[rVV10] Sn3S2Se4 (P3m1, trigonal), uniaxial strain ε = +0.5% along [0001]: frequency of the lowest Γ-point optical mode (negative values denote imaginary frequencies) = 20.77 cm⁻¹
[r2SCAN+D3(BJ)+SOC] Sc3ZrCu2 (P4/mmm, tetragonal), (001) biaxial strain, ε = +2.4%: mean atomic volume = 19.3 Å^3/atom
[DD-PBE0] layered perovskite Rb2MgF4, +3% [100] uniaxial strain, lateral dimensions fixed (remark: doubtful: the differences between the cells may be largely numerical noise or rounding): calculated minimum direct energy gap = 11.96 eV
[r2SCAN+D3(BJ)-ATM] Sr2TiSnO6 (C2/m, monoclinic): frequency of the lowest Γ-point optical mode (negative values denote imaginary frequencies) = 51.65 cm⁻¹, mean electronic dielectric constant ε∞ = 4.530, orientationally averaged refractive index in the long-wavelength limit = 2.128